Computed values

With ωB97M-V//PBE0-D3(BJ), we obtain for the gas-phase reaction Ag(dmap) → Ag + dmap (dmap: 1-dimethylamino-2-propoxo) (remark: not checked against measurements) a reaction enthalpy for bond cleavage at 298 K of 225.6 kJ mol⁻¹, a Gibbs energy change on reaction at 298 K and 1 bar of 185 kJ mol⁻¹, a Gibbs energy change on reaction at 500 K and 1 bar of 156 kJ mol⁻¹ and a Gibbs energy change on reaction at 700 K and 1 bar of 128 kJ mol⁻¹. With CCSD(T)//PBE0-D3(BJ), we obtain for the gas-phase reaction TaF4I → TaF4 + I a reaction enthalpy for bond cleavage at 298 K of 265.1 kJ mol⁻¹.